DFT results

α-quartz silicon(IV) oxide (space group P3_221, trigonal), germanium-on-silicon substitution neighboring a gallium-on-silicon substitution, charge +1, spin 1, about C1 symmetry, nucleus: O with 2 Si at 1.59 to 1.64 Å, 4.09 Å from the atom with the most spin
functional: HSE06
p-orbital spin population in the atom's PAW sphere: 0.084 electrons

m-zirconium(IV) oxide, bismuth-on-zirconium substitution, charge 0, spin 1/2, about C1 symmetry, nucleus: O with 3 Zr at 2.13 to 2.26 Å and 1 Bi at 2.35 Å, 2.35 Å from the atom with the most spin
functional: HSE06
remark: this charge is never the stable one
p-orbital spin population in the atom's PAW sphere: 0.049 electrons